formula  system  theory  remark  infrared intensity I<sub>⊥</sub> (per cell, field perpendicular to the surface plane) [km/mol]
OH-terminated α-cristobalite SiO<sub>2</sub>(101) with 4.9 single Si-OH groups per nm²  band of the umbrella of CH3 bonded to N (3 modes per cell) at the reacting site after the step O-H* + Hf(NEtMe)4 → O-Hf(NEtMe)3* + HNEtMe, 1.6 nm² surface cell  rev-vdW-DF2  not checked against measurements; the product may have lower forms  1.7
H-passivated Si(100)-2×1 surface made up of H–Si–Si–H dimers  band of the antisymmetric Si-O stretch of O bonded to C and Si (mixed with the skeletal bend at Si bonded to C, two O and Si; one mode per cell) at the reacting site after the step Si-H* + Si(nPr)(OMe)3 → Si-Si(nPr)(OMe)2* + MeOH, 1.2 nm² surface cell  DFT (PBEsol)  not checked against measurements; the product may have lower forms  8.7